DFT results

Crystal  Case  Functional  Remark  Core-level O 1s binding-energy shift (relative to its element's mean in the defect-free film) [eV]
a-In–Ga–Zn–O with cation ratio In:Ga:Zn = 4:2:3  O atom (neighbours Zn at 2.04 Å (which has 3 O), Zn at 2.08 Å (4 O), In at 2.19 Å (6 O), In at 2.22 Å (6 O); 2.57 Å from the defect) at an O vacancy holding one H (charge -1; as H on metal; the missing O was bonded to 2 In and 2 Zn; nearest metals Zn at 1.8 Å, Zn at 1.9 Å, In at 2.1 Å, In at 2.5 Å and Zn at 3.6 Å)  HSE06 ΔSCF on r2SCAN geometries  not checked against measurements; a learned potential made the glass; it may ionize in a larger cell; metals trap two of the electrons, and in HSE06 such forms are almost never as stable as charge +1; without the cell's charged background, about 0.2 eV higher per unit of positive charge  -0.54